Calculated properties

[HSE06 on r2SCAN geometries] InGaZnO4 with an amorphous structure, Zn atom (neighbours O at 1.97, 2.01, 2.16 and 2.18 Å; nearest metal Ga at 2.68 Å; 1.9 Å from the defect) at an O vacancy holding one H (charge 0; as H on metal; the missing O was bonded to 1 In, 1 Ga and 1 Zn; nearest metals Ga at 1.9 Å, Zn at 1.9 Å, In at 2.5 Å, Ga at 2.6 Å and In at 2.9 Å) (remark: a learned potential made the glass; it may ionize in a larger cell; this form is never the stable one in HSE06): atomic s spin population ρs in the PAW sphere = 0.031 electrons, p-projected spin density integrated over the atomic PAW sphere = 0.035 electrons, spin-up minus spin-down d occupation in the atom's PAW sphere = 0.015 electrons